Within r2SCAN on r2SCAN+rVV10 geometries, a surface Ru atom (bonded to H and 9 Ru, and to Si of the adsorbate; 1.1 Å below the adsorbate-free surface's top heavy atom) beside reacted SiH2(NEt2)2 (split into C8H20N2Si (on O and Ru) and 2 × H (on Ru)) on O-precovered Ru(0001) (0.25 ML, hcp sites, 2×2) (adsorbate coverage of 0.57 per nm²) (remark: other products may be lower) is found to have a ground-state Bader charge of Ru of -0.04 e and a Bader charge on core-ionised Ru, counting the hole's positive charge of -0.34 e.
Within r²SCAN, a monolayer of In₂S₂Se adopting the α-In₂Se₃ structure, layer sequence S–In–Se–In–S from top to bottom (in a form with sixfold metals and the middle anion centred (AbCaB), on its own relaxed lattice) (remark: not checked against measurements) is found to have a total energy referenced to the polar state of -15.40 meV per 5-atom cell.
A Ga atom (bonded to 4 N at 1.84 to 1.96 Å; 1.8 Å from the defect's centre; 1.5 Å into the GaN from the interface at the N face (000-1) of GaN) at an N dangling bond (backed by three Ga) (charge -1; 0.9 Å into the GaN from the interface at the N face (000-1) of GaN) in a stack of Si3N4 on the polar faces of GaN was studied in HSE06 ΔSCF (remark: atoms' shifts narrowly missed their lab check; one small model of the interface), where its defect-induced shift in the Ga 2p binding energy of the same atom equals -0.99 eV.
Within PBEsol on HSE06 geometries, iron replacing zirconium (Fe_Zr) in monoclinic zirconium dioxide (No. 14) (charge -2, spin 2, about C1 symmetry, nucleus: O with 2 Zr at 2.00 to 2.03 Å and 1 Fe at 2.15 Å, 2.15 Å from the atom with the most spin) is found to have an a_iso(¹⁷O) of -9.54 MHz, a ¹⁷O anisotropic HFCC A_aniso (A∥ = A_iso + 2A_aniso) of -2.44 MHz, a C_Q(¹⁷O) of -0.54 MHz and a spin-up minus spin-down electron count in the atom's Voronoi cell of 0.074 electrons.
Within G0W0@ωB97X-D3(BJ)//ωB97X-D3(BJ), gaseous CuCp(NCMe) (name: (acetonitrile)(cyclopentadienyl)copper) (remark: not checked against measurements) is found to have a negative of the energy of occupied level 13 relative to vacuum, counted from the highest, degenerate levels grouped of 18.4 eV, a negative of the energy of occupied level 14 relative to vacuum, counted from the highest, degenerate levels grouped of 21.3 eV, a negative of the energy of occupied level 15 relative to vacuum, counted from the highest, degenerate levels grouped of 25.7 eV and a negative of the energy of occupied level 16 relative to vacuum, counted from the highest, degenerate levels grouped of 29.9 eV.
Within ωB97M-V//ωB97X-D3(BJ), gaseous MnCp(CO)(PH3) (name: carbonyl(cyclopentadienyl)(phosphine)manganese) (remark: a ground state's spin is unsure) is found to have an energy change of the cation on relaxation from the neutral geometry of -0.35 eV.
Within r2SCAN+rVV10 on rescaled r2SCAN geometries, He at a vacancy trap on the Co sublattice of CoSi (cobalt monosilicide) (No. 198) (remark: not checked against measurements) is found to have a log₁₀(N_vac/N_host) for a trapped He fraction of 0.5 at T = 100 °C of -51.8, a log₁₀(N_vac/N_host) for a trapped He fraction of 0.5 at T = 400 °C of -28.5 and a log₁₀(N_vac/N_host) for a trapped He fraction of 0.5 at T = 800 °C of -17.7.
Within DD-PBE0 on r2SCAN geometries, a single W atom inserted into an amorphous SiCN:H network with 21 at.% H (averaged over cells with only the lowest-energy site of each counted) (remark: not checked against measurements; the glass is a bond-switching model; the guest binds to a flaw of the glass in some cells; inside a band) is found to have a (4+/3+) level relative to the valence band maximum of -0.11 eV.
The magnesium-fluorine pair (Mg_Si–Fᵢ) in 4H-silicon carbide (4H polytype, charge -1, C1 but nearly Cs symmetry, local vibrational mode: the 5th highest of 6 found about its light atoms, mostly of atoms other than the defect's F and Mg, in a phonon gap) was studied in r²SCAN (remark: its lab check passed, but had no case like this; the structure changed as it relaxed; further local modes may be missing), where its harmonic vibrational wavenumber equals 704 cm⁻¹, its harmonic vibrational wavenumber after ²⁴Mg → ²⁶Mg substitution of the defect Mg atom equals 701 cm⁻¹ and its harmonic wavenumber for ¹²C → ¹³C isotopic substitution at a site 2.03 Å from the Mg atom of the defect equals 697 cm⁻¹.
Within harmonic transition-state theory on optB88-vdW//rev-vdW-DF2, the elementary step SiF₃CH₃* + * → SiF₂CH₃* + F* on Mo₅Si₃(110) with Si termination (remark: the same calculation in rev-vdW-DF2 missed its lab check on barriers) is found to have a lg(k_fwd/s⁻¹) at 200 °C of 1.1, a lg(k_fwd/s⁻¹) at 300 °C of 2.9, a lg(k_fwd/s⁻¹) at 400 °C of 4.2, a base-10 logarithm of the per-site reverse rate constant in s⁻¹ at 300 °C and unit coverages of 2.7 and a log10 of the reaction probability per gas-surface collision at 300 °C of -9.3.
Within ωB97M-V//r2SCAN+rVV10, the etch step *PH2 + *PH → *P + PH3(g) (PH3 forming from PH2 and a neighbouring PH; once the site has reacted with 3 HF) on clean InP(110) (surface unit cell of 1.47 nm²) (remark: not checked against measurements; other bonds change too; the initial surface may have a lower form; the reference surface relaxed to a lower form) is found to have an energy change of the step to separated products, at the best site found of 1.31 eV.
Within LAK on r2SCAN geometries, an O atom (of a hydroxyl; neighbours Zn at 1.99 Å (which has 4 O), Zn at 2.00 Å (4 O), Zn at 2.15 Å (4 O); H at 0.987 Å; 0.99 Å from the defect) at interstitial H (charge +1; as a hydroxyl; nearest metals Zn at 2.3 Å, Zn at 2.5 Å, Zn at 2.5 Å, In at 2.6 Å and Zn at 2.7 Å) in amorphous In-Zn oxide (In:Zn = 1:2) (remark: such values missed their lab check; a learned potential made the glass; the sign means little, as η is near 1) is found to have a ¹⁷O QCC (C_Q) of -4.75 MHz and an electric field gradient asymmetry parameter of 0.89.
Within HSE06-D3(BJ)//r2SCAN+rVV10, the reaction Sr* + F* + HNMe2(g) → Sr(NMe2)* + HF(g) at a top Sr atom (originally bonded to 7 F) on SrF₂(111) (surface unit cell of 1.29 nm²) (remark: not checked against measurements) is found to have a ΔE_uptake of the ligand of 2.09 eV.
Hafnium replacing gallium (Hf_Ga) in CuAu-I ordered As₂GaIn (No. 115) (atomically ordered alloy, global-minimum geometry for each charge state q) was studied in DD-r2SCAN (remark: not checked against measurements), where its lowest eigenvalue of the elastic dipole tensor in charge state +1, with the Fermi level at the VBM (positive for lattice expansion) equals 2.6 eV, its intermediate principal value of the elastic dipole tensor (positive = expansive) for charge state +1, Fermi level at the VBM equals 6.7 eV and its P_1 in the +1 charge state for E_F = E_v (elastic dipole principal values ordered P_1 ≥ P_2 ≥ P_3, positive for dilatation of the crystal) equals 6.7 eV.
α-Ga₂O₃ (R-3c) doped with Sn on 6.25% of the Ga sites (2.6×10²¹ cm⁻³) (periodic charge-neutral doping, pristine r2SCAN lattice constants, SOC not included) was studied in HSE06 on r2SCAN geometries (remark: not checked against measurements), where its Fermi level position with respect to the conduction band edge (E_F − E_c) equals 1.791 eV.
Within r2SCAN+rVV10, interstitial Pt in Al4Sb3As (P-43m) (an ordered alloy) is found to have a Bader charge on Pt for defect charge state q = +1 of -1.50 e and a Bader charge on Pt for defect charge state q = 0 of -1.50 e.